Calculated properties

Task: estimate the DFT-LDA result for TaMn2Ga (P4/mmm) (+2.4% biaxial strain in the (001) plane).
Answer: average volume per atom 13.0 A^3/atom

Task: estimate the MACE-MPA-0 (machine-learned potential) result for Al3Ni2Ru (P-3m1).
Answer: E_f -0.67 eV atom⁻¹